{"compound": "orthorhombic SnNiCu2", "space_group": "#59", "system": "+1.5% biaxial strain in the (001) plane", "method": "PET-MAD-S 1.6 (machine-learned potential)", "energy relative to the unstrained cell [meV/atom]": 3.582, "mean in-plane stress, positive in tension [GPa]": 2.805}
{"compound": "monoclinic Bi2Cs3", "space_group": "#15", "system": "-0.5% uniaxial strain along [100]", "method": "MACE-MPA-0 (machine-learned potential)", "energy relative to the unstrained cell [meV/atom]": 0.055, "uniaxial stress, positive in tension [GPa]": -0.067}
{"compound": "GaIn5Se6", "system": "2D sheet, +1.2% biaxial strain in its plane", "method": "PET-OMAD-S (machine-learned potential)", "energy relative to the unstrained cell [meV/atom]": 2.078, "mean in-plane stress, positive in tension [N/m]": 0.797}
{"compound": "orthorhombic Nb3Ta2C2N3", "space_group": "#38", "system": "+2% biaxial strain in the (001) plane, other dimensions held", "method": "r2SCAN meta-GGA", "remark": "doubtful", "energy relative to the unstrained cell [meV/atom]": 21.09}
{"compound": "2H-silicon carbide", "system": "+0.5% uniaxial strain along [0001]", "method": "MACE-MPA-0+D3(BJ) (machine-learned potential)", "energy relative to the unstrained cell [meV/atom]": 0.484, "uniaxial stress, positive in tension [GPa]": 2.957}
{"compound": "monoclinic MoWGeSi3", "space_group": "#8", "system": "+3% biaxial strain in the (001) plane, other dimensions held", "method": "PET-MAD-S 1.6 (machine-learned potential)", "energy relative to the unstrained cell [meV/atom]": 34.75, "mean in-plane stress, positive in tension [GPa]": 12.67}
{"compound": "orthorhombic MoWTa", "space_group": "#42", "system": "-3% biaxial strain in the (001) plane", "method": "MACE-MPA-0 (machine-learned potential)", "energy relative to the unstrained cell [meV/atom]": 47.50, "mean in-plane stress, positive in tension [GPa]": -15.79}
{"compound": "WTe2", "system": "sheet, +1.6% uniaxial strain in its plane, at right angles to a shortest lattice vector, other dimensions held", "method": "PET-OMat-S (machine-learned potential)", "energy relative to the unstrained cell [meV/atom]": 2.661, "uniaxial stress, positive in tension [N/m]": 1.371}
{"compound": "TiO2(B)", "space_group": "C2/m", "system": "-1.2% biaxial strain in the (010) plane", "method": "MACE-MPA-0 (machine-learned potential)", "energy relative to the unstrained cell [meV/atom]": 2.895, "mean in-plane stress, positive in tension [GPa]": -3.199}
{"compound": "WMoTe4", "space_group": "P-6m2", "system": "-3% biaxial strain in the (0001) plane", "method": "rev-vdW-DF2", "remark": "doubtful", "energy relative to the unstrained cell [meV/atom]": 23.49}
{"compound": "CoCuSi2", "space_group": "Pmc21", "system": "+2% biaxial strain in the (001) plane", "method": "MACE-MPA-0 (machine-learned potential)", "energy relative to the unstrained cell [meV/atom]": 5.354, "mean in-plane stress, positive in tension [GPa]": 3.324}
{"compound": "trigonal GeSi2", "space_group": "#156", "system": "-3% uniaxial strain along [0001]", "method": "PW91", "energy relative to the unstrained cell [meV/atom]": 9.859, "uniaxial stress, positive in tension [GPa]": -4.842}
{"compound": "hexagonal close-packed silver", "system": "-2% biaxial strain in the (0001) plane", "method": "EAM (force field)", "energy relative to the unstrained cell [meV/atom]": 9.288, "mean in-plane stress, positive in tension [GPa]": -4.592}
{"compound": "hexagonal AlTi3HfN3", "space_group": "#187", "system": "-2% uniaxial strain along [11-20]", "method": "PET-OMat-S (machine-learned potential)", "energy relative to the unstrained cell [meV/atom]": 4.647, "uniaxial stress, positive in tension [GPa]": -6.290}
{"compound": "orthorhombic tantalum pentoxide (Ta2O5)", "space_group": "#65", "system": "-1.6% biaxial strain in the (001) plane", "method": "DFT (PBEsol)", "energy relative to the unstrained cell [meV/atom]": 13.78, "mean in-plane stress, positive in tension [GPa]": -10.45}
{"compound": "wurtzite magnesium telluride", "system": "-1.2% biaxial strain in the (0001) plane", "method": "PET-MAD-S 1.6 (machine-learned potential)", "energy relative to the unstrained cell [meV/atom]": 1.882, "mean in-plane stress, positive in tension [GPa]": -0.727}